GeS2 (P42/nmc) was studied in HSE, where its calculated minimum direct energy gap equals 2.52 eV and its calculated fundamental gap including spin–orbit effects equals 2.51 eV. Measurements on GeS2 (amorphous) find an optical gap of 3.2 eV (298 K, approximate).
Ga2S3 (R-3m, no. 166) was studied in r²SCAN+rVV10, where its E_form equals -0.67 eV atom⁻¹. As measured, Ga2S3 (Cc) has a formation enthalpy of -516.3 kJ/mol (298 K).
fcc Pt was studied in DFT-LDA, where its calculated band gap equals 0.00 eV. In the lab, it shows a band gap of 0 eV (a metal, no gap).
LiTcO4 (Cmcm) was studied in HSE, where its calculated band gap equals 4.47 eV.
Y3BiO3 (Pm-3n, no. 223) was studied in r²SCAN, where its net spin moment equals 0.00 μB per atom.
Within r²SCAN+rVV10, CuHgAlTe3 (C222, no. 21) is found to have a net spin moment of 0.00 μB per atom.
Sb4As2Se3 (C2/m, no. 12) was studied in r²SCAN+rVV10, where its G equals 21 GPa and its elastic modulus (E) equals 53 GPa.
Within r²SCAN+U, LiTiP2O7 (P21) (remark: the magnetic order is undecided) is found to have a net spin moment of 0.09 μB per atom.